Relaxed structures from a DFT study of CH3O adsorbed on Ru(0001) precovered with 5.9 CH3 per nm²

They can include metastable forms and reference structures, such as a clean host or a free molecule. Learned potentials proposed many of the starting structures, and made any amorphous part.

A slab (C7H21ORu64), relaxed in rev-vdW-DF2 with the first 32 atoms held:
93
Lattice="10.8425 0 0 -5.4212 9.3898 0 0 0 22.5" pbc="T T F"
Ru 0 1.565 6
Ru 2.711 1.565 6
Ru 5.421 1.565 6
Ru 8.132 1.565 6
Ru -1.355 3.912 6
Ru 1.355 3.912 6
Ru 4.066 3.912 6
Ru 6.777 3.912 6
Ru -2.711 6.26 6
Ru 0 6.26 6
Ru 2.711 6.26 6
Ru 5.421 6.26 6
Ru -4.066 8.607 6
Ru -1.355 8.607 6
Ru 1.355 8.607 6
Ru 4.066 8.607 6
Ru 1.355 0.783 8.138
Ru 4.066 0.783 8.138
Ru 6.777 0.783 8.138
Ru 9.487 0.783 8.138
Ru 0 3.13 8.138
Ru 2.711 3.13 8.138
Ru 5.421 3.13 8.138
Ru 8.132 3.13 8.138
Ru -1.355 5.477 8.138
Ru 1.355 5.477 8.138
Ru 4.066 5.477 8.138
Ru 6.777 5.477 8.138
Ru -2.711 7.825 8.138
Ru 0 7.825 8.138
Ru 2.711 7.825 8.138
Ru 5.421 7.825 8.138
Ru 4.072 8.603 10.247
Ru -0.007 1.565 10.268
Ru 2.723 1.56 10.258
Ru 5.423 1.568 10.261
Ru 8.143 1.58 10.268
Ru -1.36 3.913 10.273
Ru 1.368 3.92 10.271
Ru 4.067 3.905 10.261
Ru 6.789 3.894 10.269
Ru 0.008 6.244 10.277
Ru -2.7 6.263 10.275
Ru 2.696 6.253 10.266
Ru 5.433 6.267 10.269
Ru -4.047 8.589 10.269
Ru -1.364 8.607 10.269
Ru 1.366 8.593 10.268
Ru 9.475 0.744 12.313
Ru 1.373 0.816 12.313
Ru 4.112 0.774 12.342
Ru 6.743 0.773 12.315
Ru 0.038 3.118 12.326
Ru 2.685 3.094 12.337
Ru 5.413 3.17 12.338
Ru 4.09 5.445 12.316
Ru 6.753 5.447 12.321
Ru -1.353 5.479 12.326
Ru 2.75 7.827 12.315
Ru -0.004 7.858 12.321
Ru 5.402 7.855 12.319
Ru 8.166 3.123 12.38
Ru 1.349 5.505 12.385
Ru -2.729 7.797 12.381
O 4.067 8.605 13.883
C 5.444 0.035 14.053
C 1.369 2.31 14.052
C 5.381 4.699 14.052
H 6.356 0.538 14.471
H 4.569 0.581 14.495
H 1.349 1.266 14.467
H 0.49 2.844 14.49
H 2.278 2.795 14.495
C 8.378 3.128 14.521
H 5.347 3.671 14.497
H 4.487 5.239 14.468
H 6.284 5.195 14.487
C 1.233 5.691 14.524
C -2.848 7.63 14.522
H -0.005 8.396 14.488
H 9.111 2.384 14.871
H -2.152 4.119 14.896
H 0.219 5.46 14.896
H 1.506 6.698 14.877
H -2.144 6.869 14.901
H -3.86 7.364 14.869
H 7.402 2.882 14.97
H 1.938 4.971 14.973
H -2.58 8.601 14.968
C 4.067 8.603 15.308
H 4.016 7.565 15.677
H 4.991 9.078 15.679
H 3.193 9.166 15.678

A slab (C7H21ORu64), relaxed in rev-vdW-DF2 with the first 32 atoms held:
93
Lattice="10.8425 0 0 -5.4212 9.3898 0 0 0 22.5" pbc="T T F"
Ru 0 1.565 6
Ru 2.711 1.565 6
Ru 5.421 1.565 6
Ru 8.132 1.565 6
Ru -1.355 3.912 6
Ru 1.355 3.912 6
Ru 4.066 3.912 6
Ru 6.777 3.912 6
Ru -2.711 6.26 6
Ru 0 6.26 6
Ru 2.711 6.26 6
Ru 5.421 6.26 6
Ru -4.066 8.607 6
Ru -1.355 8.607 6
Ru 1.355 8.607 6
Ru 4.066 8.607 6
Ru 1.355 0.783 8.138
Ru 4.066 0.783 8.138
Ru 6.777 0.783 8.138
Ru 9.487 0.783 8.138
Ru 0 3.13 8.138
Ru 2.711 3.13 8.138
Ru 5.421 3.13 8.138
Ru 8.132 3.13 8.138
Ru -1.355 5.477 8.138
Ru 1.355 5.477 8.138
Ru 4.066 5.477 8.138
Ru 6.777 5.477 8.138
Ru -2.711 7.825 8.138
Ru 0 7.825 8.138
Ru 2.711 7.825 8.138
Ru 5.421 7.825 8.138
Ru 4.075 8.609 10.244
Ru -0.012 1.57 10.275
Ru 2.736 1.559 10.264
Ru 5.418 1.552 10.269
Ru 8.156 1.562 10.275
Ru -1.344 3.919 10.256
Ru 1.359 3.908 10.263
Ru 4.068 3.918 10.255
Ru 6.781 3.913 10.263
Ru -0.003 6.244 10.274
Ru 2.728 6.248 10.272
Ru -2.7 6.254 10.258
Ru 5.418 6.254 10.282
Ru -4.057 8.598 10.271
Ru -1.356 8.616 10.261
Ru 1.358 8.605 10.261
Ru 9.507 0.729 12.346
Ru 1.377 0.83 12.303
Ru 6.787 0.827 12.325
Ru 0.034 3.122 12.345
Ru 2.682 3.123 12.32
Ru 5.459 3.114 12.318
Ru 8.113 3.107 12.327
Ru 1.351 5.511 12.334
Ru 6.807 5.505 12.338
Ru -2.7 7.785 12.338
Ru 0.025 7.807 12.315
Ru 2.68 7.807 12.318
Ru 5.394 7.855 12.332
Ru 4.074 0.744 12.384
Ru 4.088 5.437 12.377
Ru -1.388 5.473 12.353
C 1.346 2.407 14.04
C 6.825 2.358 14.047
O 4.442 8.829 14.008
C -2.713 6.261 14.078
C 1.296 7.029 14.066
C 4.067 0.626 14.533
H 6.848 1.323 14.479
H 1.369 1.368 14.451
H 0.444 2.905 14.488
H 2.237 2.926 14.476
H 5.924 2.856 14.484
H 7.722 2.884 14.473
C 4.2 5.378 14.525
H -1.807 5.731 14.483
H 7.244 5.754 14.534
H 1.285 5.977 14.461
H -2.692 7.292 14.511
H 0.375 7.508 14.484
H 2.164 7.532 14.544
H 3.183 0.089 14.912
H 4.963 0.121 14.925
H 4.045 1.649 14.944
H 3.335 4.841 14.946
H 5.113 4.894 14.903
H 4.185 6.413 14.892
C 4.869 9.074 15.341
H -4.872 9.125 15.412
H 9.862 0.634 15.705
H 4.521 8.255 15.995

A slab (C7H21ORu64), relaxed in rev-vdW-DF2 with the first 32 atoms held:
93
Lattice="10.8425 0 0 -5.4212 9.3898 0 0 0 22.5" pbc="T T F"
Ru 0 1.565 6
Ru 2.711 1.565 6
Ru 5.421 1.565 6
Ru 8.132 1.565 6
Ru -1.355 3.912 6
Ru 1.355 3.912 6
Ru 4.066 3.912 6
Ru 6.777 3.912 6
Ru -2.711 6.26 6
Ru 0 6.26 6
Ru 2.711 6.26 6
Ru 5.421 6.26 6
Ru -4.066 8.607 6
Ru -1.355 8.607 6
Ru 1.355 8.607 6
Ru 4.066 8.607 6
Ru 1.355 0.783 8.138
Ru 4.066 0.783 8.138
Ru 6.777 0.783 8.138
Ru 9.487 0.783 8.138
Ru 0 3.13 8.138
Ru 2.711 3.13 8.138
Ru 5.421 3.13 8.138
Ru 8.132 3.13 8.138
Ru -1.355 5.477 8.138
Ru 1.355 5.477 8.138
Ru 4.066 5.477 8.138
Ru 6.777 5.477 8.138
Ru -2.711 7.825 8.138
Ru 0 7.825 8.138
Ru 2.711 7.825 8.138
Ru 5.421 7.825 8.138
Ru 4.071 3.906 10.243
Ru -2.698 6.26 10.247
Ru -0.005 1.557 10.269
Ru 2.711 1.561 10.264
Ru 5.429 1.575 10.275
Ru 8.145 1.577 10.269
Ru -1.358 3.917 10.264
Ru 1.365 3.918 10.275
Ru 6.788 3.897 10.275
Ru 0.011 6.246 10.263
Ru 2.712 6.253 10.275
Ru 5.424 6.261 10.274
Ru -4.057 8.602 10.26
Ru -1.362 8.614 10.268
Ru 1.362 8.596 10.259
Ru 4.075 8.606 10.253
Ru 9.474 0.732 12.34
Ru 1.36 0.806 12.331
Ru 4.101 0.755 12.339
Ru 6.751 0.762 12.315
Ru 0.017 3.106 12.322
Ru 2.683 3.104 12.332
Ru 5.395 3.171 12.337
Ru 4.08 5.434 12.323
Ru -1.378 5.505 12.334
Ru 6.824 5.5 12.324
Ru -2.72 7.805 12.334
Ru 2.753 7.83 12.329
Ru 5.402 7.844 12.345
Ru 0.006 7.86 12.309
Ru 8.141 3.104 12.384
Ru 1.342 5.508 12.371
O 4.415 4.119 13.987
C -2.689 6.325 14.049
C 5.413 0.007 14.059
C 1.302 2.293 14.066
C 4.073 8.538 14.08
H 0.376 2.8 14.448
H 9.5 0.168 14.533
H 4.517 0.544 14.476
H 6.309 0.514 14.497
H 1.261 1.246 14.473
C 8.13 2.908 14.532
C 1.295 5.612 14.519
H -1.78 5.823 14.472
H 7.268 5.8 14.488
H -2.701 7.362 14.48
H 3.189 8.004 14.511
H 4.976 8.009 14.489
H -0.036 8.37 14.499
H 2.159 2.79 14.566
H 8.839 2.143 14.886
H 7.128 2.633 14.897
H 0.381 5.14 14.913
H 2.165 5.06 14.902
H 1.341 6.641 14.907
H 8.418 3.862 14.996
C 4.822 4.336 15.33
H 5.866 4.688 15.389
H 4.164 5.086 15.8
H 4.744 3.389 15.892

A slab (C7H21ORu64), relaxed in rev-vdW-DF2 with the first 32 atoms held:
93
Lattice="10.8425 0 0 -5.4212 9.3898 0 0 0 22.5" pbc="T T F"
Ru 0 1.565 6
Ru 2.711 1.565 6
Ru 5.421 1.565 6
Ru 8.132 1.565 6
Ru -1.355 3.912 6
Ru 1.355 3.912 6
Ru 4.066 3.912 6
Ru 6.777 3.912 6
Ru -2.711 6.26 6
Ru 0 6.26 6
Ru 2.711 6.26 6
Ru 5.421 6.26 6
Ru -4.066 8.607 6
Ru -1.355 8.607 6
Ru 1.355 8.607 6
Ru 4.066 8.607 6
Ru 1.355 0.783 8.138
Ru 4.066 0.783 8.138
Ru 6.777 0.783 8.138
Ru 9.487 0.783 8.138
Ru 0 3.13 8.138
Ru 2.711 3.13 8.138
Ru 5.421 3.13 8.138
Ru 8.132 3.13 8.138
Ru -1.355 5.477 8.138
Ru 1.355 5.477 8.138
Ru 4.066 5.477 8.138
Ru 6.777 5.477 8.138
Ru -2.711 7.825 8.138
Ru 0 7.825 8.138
Ru 2.711 7.825 8.138
Ru 5.421 7.825 8.138
Ru 4.077 3.912 10.25
Ru -0.002 1.578 10.29
Ru 2.722 1.553 10.267
Ru 5.409 1.556 10.268
Ru 8.15 1.562 10.253
Ru -1.341 3.906 10.257
Ru 1.343 3.912 10.271
Ru 6.779 3.924 10.267
Ru -2.713 6.247 10.268
Ru 0.008 6.255 10.261
Ru 2.705 6.267 10.281
Ru 5.437 6.254 10.261
Ru -4.061 8.61 10.265
Ru -1.343 8.617 10.271
Ru 1.366 8.592 10.252
Ru 4.066 8.6 10.271
Ru 1.346 0.771 12.315
Ru 6.754 0.818 12.293
Ru 5.46 3.107 12.329
Ru 8.101 3.115 12.317
Ru 2.716 3.166 12.312
Ru -1.345 5.503 12.328
Ru 1.396 5.464 12.347
Ru 4.043 5.466 12.323
Ru -2.666 7.797 12.333
Ru -0.02 7.799 12.335
Ru 5.45 7.818 12.294
Ru 9.486 0.709 12.356
Ru 4.019 0.803 12.389
Ru -0.02 3.09 12.38
Ru 6.751 5.492 12.391
Ru 2.742 7.875 12.359
C 6.789 2.335 14.039
C -1.288 7.009 14.041
C 2.714 4.738 14.053
O 3.234 9.073 14.071
H 7.704 2.852 14.437
C 3.739 0.897 14.518
H 6.808 1.303 14.465
C 0.006 2.728 14.497
H 5.921 2.858 14.508
H 2.694 3.712 14.492
H 1.807 5.264 14.465
H 3.591 5.266 14.502
C 6.624 5.586 14.537
H -1.278 5.97 14.466
H -2.169 7.525 14.494
H -0.375 7.517 14.459
H 0.834 2.067 14.809
H 4.938 8.069 14.8
H 2.767 0.494 14.852
H 3.835 1.921 14.911
H -0.933 2.288 14.865
H 5.734 5.071 14.929
H 7.516 5.087 14.949
H 6.609 6.621 14.909
H 4.538 0.284 14.968
H 0.147 3.708 14.983
C 4.018 8.583 15.151
H 3.423 7.865 15.742
H 9.742 0.035 15.797

A slab (C7H21ORu64), relaxed in rev-vdW-DF2 with the first 32 atoms held:
93
Lattice="10.8425 0 0 -5.4212 9.3898 0 0 0 22.5" pbc="T T F"
Ru 0 1.565 6
Ru 2.711 1.565 6
Ru 5.421 1.565 6
Ru 8.132 1.565 6
Ru -1.355 3.912 6
Ru 1.355 3.912 6
Ru 4.066 3.912 6
Ru 6.777 3.912 6
Ru -2.711 6.26 6
Ru 0 6.26 6
Ru 2.711 6.26 6
Ru 5.421 6.26 6
Ru -4.066 8.607 6
Ru -1.355 8.607 6
Ru 1.355 8.607 6
Ru 4.066 8.607 6
Ru 1.355 0.783 8.138
Ru 4.066 0.783 8.138
Ru 6.777 0.783 8.138
Ru 9.487 0.783 8.138
Ru 0 3.13 8.138
Ru 2.711 3.13 8.138
Ru 5.421 3.13 8.138
Ru 8.132 3.13 8.138
Ru -1.355 5.477 8.138
Ru 1.355 5.477 8.138
Ru 4.066 5.477 8.138
Ru 6.777 5.477 8.138
Ru -2.711 7.825 8.138
Ru 0 7.825 8.138
Ru 2.711 7.825 8.138
Ru 5.421 7.825 8.138
Ru 0.003 1.567 10.291
Ru 2.713 1.569 10.262
Ru 5.426 1.565 10.253
Ru 8.143 1.571 10.26
Ru -1.368 3.906 10.262
Ru 1.381 3.91 10.264
Ru 4.06 3.906 10.258
Ru 6.794 3.899 10.265
Ru -2.702 6.262 10.27
Ru 0.004 6.258 10.253
Ru 2.704 6.261 10.271
Ru 5.426 6.264 10.26
Ru -4.046 8.594 10.281
Ru -1.359 8.594 10.266
Ru 1.37 8.595 10.271
Ru 4.066 8.602 10.256
Ru 9.483 0.739 12.339
Ru 1.367 0.771 12.312
Ru 4.1 0.768 12.319
Ru 6.746 0.77 12.313
Ru 0.001 3.17 12.315
Ru 5.42 3.178 12.324
Ru -1.315 5.47 12.325
Ru 1.317 5.468 12.331
Ru 4.093 5.453 12.321
Ru 6.746 5.457 12.311
Ru 0.014 7.869 12.331
Ru 5.394 7.855 12.341
Ru 2.709 3.077 12.37
Ru 8.133 3.09 12.373
Ru -2.741 7.819 12.375
Ru 2.738 7.825 12.35
O -0.009 4.842 13.917
C 5.456 0.001 14.046
C 5.392 4.708 14.042
C 4.042 8.603 14.083
H 0.049 8.334 14.437
H 9.434 0.244 14.518
H 4.556 0.479 14.502
H 6.348 0.499 14.5
C 2.536 2.83 14.491
C 8.232 3.008 14.512
H 5.387 3.68 14.486
H 4.488 5.226 14.463
H 6.285 5.227 14.472
C -2.999 7.978 14.505
H 3.127 8.074 14.474
H 4.914 8.092 14.553
H 1.606 2.326 14.81
H -3.198 9.016 14.83
H 3.389 2.283 14.921
H 7.43 2.389 14.945
H 9.202 2.616 14.858
H 2.534 3.85 14.907
H 8.118 4.035 14.892
H -3.811 7.343 14.892
H -2.058 7.644 14.971
C -0.011 5.169 15.306
H 0.062 6.262 15.433
H 0.848 4.688 15.799
H -0.942 4.809 15.769
